At the r2SCAN meta-GGA level, the antipolar Pbca phase of Hf0.5Zr0.5O2 with Tb substituted on 6.25% of the cation sites and 1.56% of the O sites vacant for charge compensation (stress-free, one quasi-random Hf15Zr15Tb2O63 cell) (remark: not checked against measurements) shows an energy relative to the polar o-phase (Pca2_1) of -9.0 meV per formula unit.

At the r²SCAN on r²SCAN+rVV10 geometries level, a surface Ta atom (bonded to 10 Ta, and to O and C of the adsorbate; 0.1 Å above the adsorbate-free surface's top heavy atom) beside intact adsorbed acetylacetone (enol) on pristine Ta(110) (coverage 0.81 per nm²) shows a net Bader charge of the tantalum atom in the ground state of 0.35 e and a final-state partial charge on Ta from Bader analysis, including the charge of the core hole of -0.36 e.

At the LAK ΔSCF on r²SCAN geometries level, an O atom (of a hydroxyl; neighbours Ga at 1.84 Å (which has 4 O), Zn at 2.08 Å (4 O); H at 0.981 Å; 0.98 Å from the defect) at interstitial H (charge +1; as a hydroxyl; nearest metals Ga at 2.4 Å, Zn at 2.5 Å, Ga at 3.0 Å, Ga at 3.1 Å and Ga at 3.2 Å) in amorphous Ga-Zn oxide (Ga:Zn = 5:1) (remark: a learned potential made the glass; without the cell's charged background, about 0.2 eV higher per unit of positive charge) shows an O 1s XPS binding energy shift vs. the mean over O atoms in the defect-free film of 1.75 eV.

At the HSE06 hybrid DFT level, a Si vacancy near the interface of HfO2/SiO2 on Si(110) (4.4 Å into the Si from interface 1, the upper (110) face of Si against SiO2, at a site bonded to 4 Si) (remark: one site in one model) shows a net spin moment of the cell at charge -1 of 1 μ_B, a minimum Si–Si distance across the vacancy (q = -1) of 2.78 angstrom and a max. Hirshfeld spin per atom (Si, q = -1) of 0.47 μ_B.